crystal, symmetry, system, measured, method, remark, heat of formation [eV atom⁻¹]
InGeS3, C2/m, "sheet, 1 layer", -, MS-PBEl, doubtful: it includes the strain energy of another functional's geometry, -0.3
K2AuCoO4, Amm2, -, -, HSE06, -, -1.1
CsGeTaS5, P-1, -, -, PBEsol, -, -0.9
Co5Pd, P4/mmm, -, -, PBEsol, -, 0.1
Ta3Nb4N7, P3m1, -, -, r2SCAN, -, -1.3
Tl4Ga4S6TeSe, Cm, -, -, PBEsol, -, -0.3
SrAuP, P2_13, -, -, r2SCAN+SOC, doubtful: it includes the strain energy of another functional's geometry, -1.0
CsK3Na4Se2Te2, I4mm, -, -, PBEsol, -, -1.0
Mg2Rh3In, Cmmm, -, -, r2SCAN, -, -0.5
Fe2Ir, C2/m, -, -, SevenNet-0 (machine-learned potential), doubtful: it relaxed to a cell whose proportions differ from the given one's by over 8%, -0.1
RbK2PtO4, I-4m2, -, -, HSE06, doubtful: it includes the strain energy of another functional's geometry, -0.8
Cs2AuCdO, P21/m, -, -, r2SCAN+D3(BJ), -, -0.8
MgGa2Al2, I4/mmm, -, -, PET-OMat-S (machine-learned potential), -, 0.0
Pd4Ge4SeS3, P1, -, -, PET-OMat-S (machine-learned potential), -, -0.4
Cu2CdGeS3Se, Cm, -, -, HSE06, -, -0.5
AgF, P63/mmc, -, "AgF (rock salt (B1), Fm-3m): formation enthalpy -204.6 kJ/mol (298.15 K)", r2SCAN, -, -1.2
CoTeBr, Pmmn, "sheet, 1 layer", -, HSE06, doubtful: it includes the strain energy of another functional's geometry, -0.4
RuCo6, R-3m, -, -, PBEsol, -, 0.1
PbSiGe6, I-4, -, -, r2SCAN, -, 0.1
Ca2YAgSe4, P2/m, -, -, PET-OMAD-S (machine-learned potential), -, -1.6
HfZr2Ag, P4/mmm, -, -, r2SCAN+D3(BJ)-ATM, -, -0.1
Ag3SeF2, Immm, -, -, PBEsol, -, -0.7
Zr2Nb2C3, C2/m, -, -, r2SCAN, -, -0.9
HfPd2P2, P-3m1, -, -, HSE06, doubtful: it includes the strain energy of another functional's geometry, -0.9